First-principles data

Formula; Space group; Method; Remark; Result
BaLaMgSbO6; F-43m; r²SCAN; "has imaginary modes; without LO-TO splitting"; highest zone-center phonon 763 cm⁻¹
Ba2GaSnAs; P2_1/m; HSE06 + spin-orbit coupling; -; "undoped Seebeck coefficient with scattering by density of states (300 K) 372 μV/K; undoped Seebeck coefficient with scattering by density of states (600 K) 207 μV/K; undoped Seebeck coefficient with scattering by density of states (900 K) 149 μV/K"